{"compound": "tetragonal ordered Mg0.5Cd0.5O", "space_group": "P4/nmm", "method": "SevenNet-l3i5 (machine-learned potential)", "bulk modulus B [GPa]": 135}
{"compound": "KIrO2", "space_group": "P-3m1", "method": "Hartree-Fock+SOC", "bulk modulus B [GPa]": 130}
{"compound": "tetragonal Rh-Ni-Al compound Rh3NiAl4", "space_group": "P4/mmm", "method": "SevenNet-0 (machine-learned potential)", "bulk modulus B [GPa]": 177}
{"compound": "trigonal YGeTaO6", "space_group": "P-31c", "method": "DFT (PBEsol)", "bulk modulus B [GPa]": 166}
{"compound": "monoclinic Bi2Ge2Se7", "space_group": "C2/m", "method": "MACE-MPA-0 (machine-learned potential)", "bulk modulus B [GPa]": 11}
{"compound": "tetragonal Co4Al3Si (cobalt aluminum silicide)", "space_group": "P4/mmm", "method": "DFT (r2SCAN)", "bulk modulus B [GPa]": 201}
{"compound": "tetragonal ordered Zn0.2Cd0.8Se", "space_group": "I-4", "method": "PET-OMAD-S (machine-learned potential)", "bulk modulus B [GPa]": 54}
{"compound": "rhombohedral BaVF6 (barium vanadium fluoride)", "space_group": "R-3m", "method": "SevenNet-l3i5 (machine-learned potential)", "bulk modulus B [GPa]": 50}
{"compound": "monoclinic Al3BAs4", "space_group": "Cm", "method": "DFT (PBEsol)", "bulk modulus B [GPa]": 81}
{"compound": "Sc2Ni3", "space_group": "Cmce", "method": "DFT (PBEsol)", "bulk modulus B [GPa]": 132}
{"compound": "Ti4RhCo3", "space_group": "P4/mmm", "method": "MACE-MPA-0 (machine-learned potential)", "bulk modulus B [GPa]": 165}
{"compound": "La3Pb7", "space_group": "Cmmm", "method": "PET-OMat-S (machine-learned potential)", "bulk modulus B [GPa]": 43}